KAgF2 [P63/mmc] by GW (G₀W₀@HSE06) → computed band gap 5.22 eV
PtCoZnGa [F-43m] by PBEsol (remark: not the ground state) → lowest optical phonon at the zone centre (negative if imaginary) 145.7 cm⁻¹
CoPt5 [P-62m] by HSE06 (remark: doubtful: the run may have ended in a false, metastable or unconverged electronic or spin state) → net magnetic moment 0.74 μB per atom
ordered Sc0.5Ga0.25Al0.25N [P4/mmm], -2.4% (001) biaxial strain by PET-OMat-S+D3(BJ) (machine-learned potential) → energy relative to the unstrained cell 18.14 meV/atom, mean in-plane stress, positive in tension -12.53 GPa
Ga5PAs3Sb [R3m] by r2SCAN0 → computed smallest direct gap 1.356 eV
InGaAs2O8 [C2] by PBEsol → mean electronic relative permittivity 3.077, long-wavelength refractive index (mean over directions) 1.754
Cs2HgF5 [P4/mmm] by vdW-DF3-opt2 → formation energy -2.09 eV per atom
TiZnAl [P-6m2] by optPBE-vdW → resistivity times mean free path, ρλ (in the basal plane) 42.51 10⁻¹⁶ Ω m², resistivity times mean free path, ρλ (along c) 8.950 10⁻¹⁶ Ω m²
YMgLaAg [F-43m] by PET-MAD-S 1.6 (machine-learned potential) → lowest optical phonon at the zone centre (negative if imaginary) 62.82 cm⁻¹
ZrPdNiSi2 [I-4m2] by HSE06 → computed band gap 0.00 eV
ZnTiN2 [I-42d], (001) biaxial strain, ε_∥ = +4.5%, ε_⊥ = 0 by PBEsol+DMFT → computed band gap 2.58 eV
CaSn2Se3 [P-3m1] by r²SCAN → formation energy -1.01 eV per atom
Mg2CdC3N6 [C2/m] by HSE06 (remark: doubtful: it includes the strain energy of another functional's geometry) → energy of mixing from MgCN2 and CdCN2 in the R-3m structure 6.296 meV/atom
LaCoH6 [R-3m], -0.5% biaxial strain in the (0001) plane by PBEsol → volume 7.9 Å³ per atom
Ag5Ge [C2/m] by BEEF-vdW → volume 18.6 Å³ per atom
FeCuN [P4/nmm], at 8 GPa by SevenNet-l3i5 (machine-learned potential) (remark: without LO-TO splitting) → highest zone-center phonon frequency 666 cm⁻¹
Co2IrSi3 [P4/mmm] by MACE-MPA-0 (machine-learned potential) → elastic constant C44 58.24 GPa, Poisson's ratio (Hill average) 0.413, longitudinal speed of sound in a polycrystal 5.982 km/s, transverse speed of sound in a polycrystal 2.303 km/s, elastic Debye temperature 345.3 K
ZrRu2Ge [P4/mmm] by PBEsol (remark: without LO-TO splitting) → highest zone-center phonon frequency 248 cm⁻¹
Mg2LaTaSe6 [R-3] by HSE06 → computed smallest direct gap 1.289 eV
CuVN2 [R-3m] by BLYP → volume 9.9 Å³ per atom
BeZn3Te4 [R3m] by r²SCAN → lowest optical phonon at the zone centre (negative if imaginary) 37.52 cm⁻¹
CaTlSbI4Br2 [C2] by CAM-B3LYP → computed band gap 5.24 eV
Mg4AlSn [P4/mmm] by rMS-RPBEl → volume 25.8 Å³ per atom
AuSn [P2_1/m] by AM05 (remark: doubtful: it includes the strain energy of another functional's geometry) → energy relative to the P63/mmc structure 27.95 meV/atom